Computed values

1. NO adsorbed on Ge(100)-(2×1), with one OH and one H on each dimer, and every OH on the same side of the row, coverage 0.78 per nm², intact: r2SCAN+rVV10 (remark: at best metastable, as a reacted form is lower in r2SCAN+rVV10) shortest adsorbate-surface N(ads)···O(surf) contact (non-bonded) 2.72 Å, maximum change in N–O bond length upon adsorption 0.001 Å